the reaction CH3OH* → CH3O* + H* on Si-terminated tetragonal MoSi2(112) was studied in optB88-vdW//rev-vdW-DF2 (remark: the same calculation in rev-vdW-DF2 missed its lab check), where its intrinsic activation energy of the surface step, from the adsorbed reactant equals 0.43 eV and its E$_a$,app (from the gas-phase reactant) equals -0.28 eV.

B-B bond scission in adsorbed B2 to give 2 B* on Rh(211) was studied in RPBE//rev-vdW-DF2, where its intrinsic activation energy of the surface step, from the adsorbed reactant equals 0.35 eV.

the reaction Ru(EtCp)2* → Ru(EtCp)* + (EtCp)* on Ru(10-15) was studied in RPBE//rev-vdW-DF2 (remark: the reactant is unbound in this method, so this means little), where its intrinsic activation energy of the surface step, from the adsorbed reactant equals 0.00 eV.

splitting of Ni(CH$_3$)Cl* into NiCl* + CH$_3$* on the mixed aluminum/nickel-terminated NiAl(110) surface was studied in RPBE//rev-vdW-DF2, where its intrinsic activation energy of the surface step, from the adsorbed reactant equals 0.62 eV.

Within RPBE//rev-vdW-DF2, Mo(CO)4* → Mo(CO)3* + CO* on Mo(110) is found to have an intrinsic activation energy of the surface step, from the adsorbed reactant of 0.14 eV.

SiH$_3$OH(a) → SiH$_2$OH(a) + H(a) on the W(110) facet was studied in r²SCAN+rVV10//rev-vdW-DF2 (remark: the same calculation in rev-vdW-DF2 missed its lab check; it probably has a faster way to split), where its intrinsic activation energy of the surface step, from the adsorbed reactant equals 0.03 eV and its E$_a$,app (from the gas-phase reactant) equals -3.30 eV.

Within rev-vdW-DF2, H atom transfer from adsorbed CH$_3$CH$_2$CH$_2$ to the Al-terminated RuAl(100) surface, leaving CH$_3$CH$_2$CH* (remark: this method missed its lab check) is found to have an intrinsic activation energy of the surface step, from the adsorbed reactant of 1.82 eV.

the reaction SiHF2* → SiF2* + H* on Si/Ti-terminated C54-TiSi2(131) (axes a < b < c) was studied in RPBE//rev-vdW-DF2, where its intrinsic activation energy of the surface step, from the adsorbed reactant equals 0.61 eV.

Within RPBE//rev-vdW-DF2, the reaction Ta(HF)N* → TaN* + HF* on N-terminated ε-TaN(10-11) (remark: a reactant or product has no intact minimum) is found to have an intrinsic activation energy of the surface step, from the adsorbed reactant of 0.26 eV.

Cl atom transfer from adsorbed Al(CH$_3$)$_2$ClI to the Al-terminated Al$_3$Ta(110) surface, leaving Al(CH$_3$)$_2$I* was studied in r²SCAN+rVV10//rev-vdW-DF2 (remark: the same calculation in rev-vdW-DF2 missed its lab check; an earlier saddle may be higher), where its intrinsic activation energy of the surface step, from the adsorbed reactant equals 0.57 eV.

Within optB88-vdW//rev-vdW-DF2, the reaction Ni(Cp)* → Ni* + (Cp)* on Ni/Si-terminated NiSi(111) (remark: the same calculation in rev-vdW-DF2 missed its lab check) is found to have an intrinsic activation energy of the surface step, from the adsorbed reactant of 1.04 eV.

Within optB88-vdW//rev-vdW-DF2, the reaction Mo(N(CH3)2)4(NH3)* → Mo(HN(CH3)2)(N(CH3)2)3(NH2)* on Mo/N-terminated β-Mo2N(001) (remark: the same calculation in rev-vdW-DF2 missed its lab check; only an estimate, as no saddle converged) is found to have an intrinsic activation energy of the surface step, from the adsorbed reactant of 0.28 eV.

C$_2$H$_2$(a) → 2 CH(a) over the N/Ti-terminated TiN(100) facet was studied in rev-vdW-DF2 (remark: this method missed its lab check), where its intrinsic activation energy of the surface step, from the adsorbed reactant equals 1.44 eV and its E$_a$,app (from the gas-phase reactant) equals 0.74 eV.

Within r²SCAN+rVV10//rev-vdW-DF2, BH$_2$OC(CH$_3$)(CHC(CH$_3$)(O))* → BH$_2$* + acac* on Cu(111) (acac: acetylacetonate) (remark: the same calculation in rev-vdW-DF2 missed its lab check) is found to have an intrinsic activation energy of the surface step, from the adsorbed reactant of 0.91 eV and an E$_a$,app (from the gas-phase reactant) of 0.30 eV.

Within r²SCAN+rVV10//rev-vdW-DF2, the surface reaction CH$_3$CH$_2$CH$_3$* → CH$_3$CH$_2$CH$_2$* + H* on the Si-terminated IrSi(011) surface (axes b < a < c) (remark: the same calculation in rev-vdW-DF2 missed its lab check) is found to have an intrinsic activation energy of the surface step, from the adsorbed reactant of 0.92 eV and an E$_a$,app (from the gas-phase reactant) of 0.52 eV.

Within rev-vdW-DF2, the dissociation of adsorbed CH$_3$C(N)N into adsorbed CH$_3$CN and N on the Al/Co-terminated CoAl(110) surface (remark: this method missed its lab check) is found to have an intrinsic activation energy of the surface step, from the adsorbed reactant of 1.26 eV.

the reaction AlH2(N(CH3)2)* → AlH2* + N(CH3)2* on Al-terminated Al3Ti(110) was studied in r²SCAN+rVV10//rev-vdW-DF2 (remark: the same calculation in rev-vdW-DF2 missed its lab check), where its intrinsic activation energy of the surface step, from the adsorbed reactant equals 0.94 eV and its E$_a$,app (from the gas-phase reactant) equals -1.57 eV.

the reaction CH2OH* → CHOH* + H* on Si-terminated CoSi2(111) was studied in rev-vdW-DF2 (remark: this method missed its lab check), where its intrinsic activation energy of the surface step, from the adsorbed reactant equals 0.44 eV.

the reaction Al(N(CH3)2)2(acac)* → Al(N(CH3)2)(acac)* + N(CH3)2* on Al-terminated θ-CuAl2(001) (acac: acetylacetonate) was studied in RPBE//rev-vdW-DF2, where its intrinsic activation energy of the surface step, from the adsorbed reactant equals 0.59 eV and its E$_a$,app (from the gas-phase reactant) equals -0.04 eV.

Within r²SCAN+rVV10//rev-vdW-DF2, the surface reaction AlBrCl* → AlBr* + Cl* on the Al-terminated γ-TiAl(110) surface (remark: the same calculation in rev-vdW-DF2 missed its lab check; the slab's lower magnetic state isn't used) is found to have an intrinsic activation energy of the surface step, from the adsorbed reactant of 0.38 eV.

the surface reaction SiClI$_2$* → SiClI* + I* on the Si-terminated PtSi(011) surface (axes b < a < c) was studied in RPBE//rev-vdW-DF2 (remark: a bond is so stretched that an adsorbate may be little more than its pieces; further bonds break past the saddle), where its intrinsic activation energy of the surface step, from the adsorbed reactant equals 0.09 eV.

cleavage of CCCC* into 2 C2* on Si-terminated WSi$_2$(112) in its tetragonal phase was studied in rev-vdW-DF2 (remark: this method missed its lab check; the saddle has no imaginary mode on a rigid slab; the surface itself rearranges), where its intrinsic activation energy of the surface step, from the adsorbed reactant equals 1.86 eV.

the dissociation of adsorbed AlBrCl into adsorbed AlCl and Br on the Al/Sc-terminated Al$_3$Sc(111) surface was studied in r²SCAN+rVV10//rev-vdW-DF2 (remark: the same calculation in rev-vdW-DF2 missed its lab check), where its intrinsic activation energy of the surface step, from the adsorbed reactant equals 0.13 eV.

the reaction Ru(dmbd)(CO)2* → Ru(CO)2* + dmbd* on Ru/Si-terminated CsCl-type RuSi(110) (dmbd: 2,3-dimethylbutadiene) was studied in rev-vdW-DF2 (remark: this method missed its lab check; the saddle has no imaginary mode on a rigid slab), where its intrinsic activation energy of the surface step, from the adsorbed reactant equals 1.10 eV.